{"compound": "water-induced Si–O bond rupture facilitated by aqueous H3PO4 in the organosilicate low-k model compound Si(CH3)(OH)2-OH", "system": "3 additional explicit water molecules, 1 M etchant, associative mechanism", "method": "r²SCAN-D4/SMD//B3LYP-D4", "remark": "this method missed its lab check; the change with temperature is unreliable", "log10 of the Eyring rate constant per bond (s⁻¹) at 80 °C and 1 M etchant": 0.3, "log10 of the Eyring rate constant per bond (s⁻¹) at 160 °C and 1 M etchant": 0.8}
{"compound": "a-HfO2 on a-Al2O3", "system": "O atom (bonded to 1 Al at 1.80 Å and 2 Hf at 2.08 to 2.24 Å; 2.4 Å from the defect's centre; 0.8 Å into the amorphous HfO2 from the interface) at interstitial H (charge -1; 0.2 Å into the amorphous HfO2 from the interface) in a stack", "method": "PBEsol ΔSCF on HSE06 geometries", "remark": "atoms' shifts narrowly missed their lab check; one small model of the interface; includes a wider rearrangement of the stack", "ΔBE (O 1s, same atom, with defect minus without) [eV]": -0.15, "contribution of initial-state effects to the oxygen 1s XPS shift compared with the same atom without the defect [eV]": -0.16, "screening part of the defect-induced O 1s core-level shift (same atom, with vs. without the defect) [eV]": 0.01}
{"compound": "lone Ti adatom on 1.5% biaxially compressed Cu(111)", "method": "r²SCAN+rVV10", "remark": "this method missed its lab check on metal adatoms", "adsorption energy relative to the free atom (negative = bound) [eV]": -3.402}
{"compound": "InGaZnO4 (R3m) doped with thallium to 7.7×10²⁰ atoms/cm³ (6.25% of the zinc sites)", "system": "crystalline, Ga and Zn in distinct layers, ordered neutral dopants, lattice constants fixed at pristine r2SCAN values, SOC neglected", "method": "TASK on r²SCAN geometries", "remark": "not checked against measurements; its carriers are neither clearly free nor bound", "ΔE_V on doping (host-core aligned) [eV]": -0.038, "valence-band-edge spectral weight after doping [%]": 95, "atom-projected weight of Tl at the valence band edge E_V [%]": 0.4, "dopant-induced CB edge shift (host-core reference) [eV]": -0.280, "unfolded spectral weight of the conduction band minimum [%]": 86, "Tl character of the CBM [%]": 13}
{"compound": "SiHCl2 adsorbed on the PF3-precovered (2.6 nm⁻²), Ni/Si-terminated NiSi(111) surface", "system": "in-plane cell area 1.16 nm²", "method": "rev-vdW-DF2", "net charge of the adsorbed species by Bader analysis [e]": -0.14, "adsorption-induced work function change [eV]": 0.03, "harmonic ν_max of the adsorbate [cm^-1]": 2185}
{"compound": "short-circuited W(110)/Pca2_1-Hf0.5Zr0.5O2(001)/W(110) heterostructure", "system": "8 cation planes thick, ordered alloy, bcc W strained to fit the film, abrupt single-domain model, polarization counted from cubic fluorite, with Sr in place of all the outermost cations and 1 O removed for each outermost cation at its top interface, polarized toward the top interface", "method": "TASK on r²SCAN+rVV10 geometries", "remark": "not checked against measurements; the film became distorted at an interface", "E_⊥ in the film (normal to the film plane, negative if opposing P) [MV/cm]": 3.6}
{"compound": "the fifth intermediate in the aqueous cleavage of the Si-N bond of Si(NH2)2(OH)-NHSiH3 (a cluster model of silicon nitride) by H3PO4", "system": "4 further explicit waters, etchant at 1 mol/L, associative path; at this point: adduct", "method": "B3LYP-D4/C-PCM", "Si–N distance to the leaving group [angstrom]": 1.972}
{"compound": "gas-phase ion-pair formation e⁻ + SiF(NMe2)2 → SiF(NMe2)⁺ + NMe2⁻ + e⁻", "method": "CCSD(T)//ωB97X-D3(BJ)", "remark": "not checked against measurements", "thermochemical reaction threshold ΔE(0 K) [eV]": 10.29}
{"compound": "reaction Ir(C2H4)2(acac)(g) + 14 HCOOH(g) → Ir(s) + 23 CO(g) + 29/2 H2(g) + 7 H2O(g)", "system": "acac: acetylacetonate", "method": "rev-vdW-DF2", "remark": "this method missed its lab check, putting depositions too far uphill", "ZPE-uncorrected reaction energy (electronic energies only) [eV]": 25.22, "free energy change of the reaction at 200 °C, 1 bar of each gas [eV]": 1.19, "free energy change of the reaction at 300 °C, 1 bar of each gas [eV]": -2.93, "free energy change of the reaction at 400 °C, 1 bar of each gas [eV]": -7.07}
{"compound": "regular Hf-O bond near the interface of amorphous HfO2 on monolayer WS2", "system": "2.2 Å into the amorphous HfO2 from interface 1, total charge 0, reaction: Hf-O + HF → Hf-F + H-O", "method": "HISS", "remark": "one path at one site in one model; not checked against measurements", "formation energy of the final state from the neutral site and gas-phase HF [eV]": -0.92}
{"compound": "amorphous SiO2 surface carrying 4.1 × 10¹⁴ OH/cm²", "system": "band of the twist of CH2 bonded to two C (mixed with the C-C stretch of CH2 bonded to C and N; rock of CH2 bonded to C and N; the lower in wavenumber of 2 such; one mode per cell) at the reacting site after the step O-H* + SiMe3(NC4H8) → O-SiMe2(NC4H8)* + CH4, in-plane cell area of 1.5 nm²", "method": "rev-vdW-DF2", "remark": "not checked against measurements; one small patch, and a learned potential made the glass; the product may have lower forms", "IR intensity per cell with the field normal to the surface [km/mol]": 1.1}
{"compound": "sapphire (alumina)", "system": "beryllium substituting for aluminum, net charge +1, spin quantum number 1, approx. C1 local symmetry", "method": "r²SCAN on HSE06 geometries", "total aluminum spin population [electrons]": -0.04, "total beryllium spin population [electrons]": 0.00, "total oxygen spin population [electrons]": 2.04}
{"compound": "hydroxyl-covered monoclinic ZrO2(001) with 7.5 bridged OH groups per nm²", "system": "band of the bend of OH bonded to Hf and two Zr (mixed with the bend of OH bonded to two Zr; the higher in wavenumber of 2 such; one mode per cell) at the reacting site after the step O-H* + HfCl4 → O-HfCl3* + HCl, in-plane cell area of 1.1 nm²", "method": "rev-vdW-DF2", "remark": "such values missed their lab check in r2SCAN+rVV10; the product may have lower forms", "harmonic normal-mode frequency [cm^-1]": 758}
{"compound": "(110)-oriented InP with a clean surface", "system": "etch step SOCl2(g) → 2 Cl (each on 1 In) + SO (on 1 In and 1 P) (SOCl2 breaking its S-Cl bond), surface area of 1.47 nm² per cell", "method": "r²SCAN+rVV10", "chlorine-sulfur distance in the transition-state geometry, for the bond that breaks [angstrom]": 2.26, "lower limit of the imaginary vibrational frequency at the transition state [cm^-1]": 85}
{"compound": "amorphous In-Ga-Zn oxide (In:Ga:Zn = 1:3:2)", "system": "O atom (of a hydroxyl; neighbours Zn at 1.91 Å (which has 4 O), Zn at 2.01 Å (4 O), Zn at 2.09 Å (5 O); H at 0.993 Å; 0.99 Å from the defect) at interstitial H (charge +1; as a hydroxyl; nearest metals Ga at 2.3 Å, Zn at 2.4 Å, Zn at 2.4 Å, Ga at 2.7 Å and Zn at 2.7 Å)", "method": "LAK on r²SCAN geometries", "remark": "such values missed their lab check; a learned potential made the glass; the sign means little, as η is near 1", "¹⁷O QCC (C_Q) [MHz]": -4.26, "EFG tensor asymmetry": 0.89}
{"compound": "the reaction Si2H6* → 2 SiH3* on Si-terminated NbSi2(10-12) precovered with 13.7 Si per nm²", "system": "1.53 nm² cell", "method": "r²SCAN+rVV10//rev-vdW-DF2", "remark": "the same calculation in rev-vdW-DF2 missed its lab check on clean surfaces' barriers; the layer has a lower arrangement that the search missed", "activation energy (E_a) relative to the adsorbed reactant state [eV]": 0.92, "reverse barrier referenced to the products adsorbed separately [eV]": 2.14, "transition-state energy relative to the gas-phase reactant [eV]": 0.49}